Simulation summary

Formula & Space group & Case & Method & H-La bond distance at the defect site [Å] \\
\hline
cubic calcium fluoride & Fm-3m & H interstitial next to La replacing Ca, charge state 0, C_4v symmetry & PBEsol at r2SCAN's lattice & 2.321 \\